Computed values

According to SOGGA11, RuTi8 (space group #139) (pressure: 12 GPa) has a mean density of states in a window of roughly ±0.2 eV centred on EF of 1.727 states/eV per atom.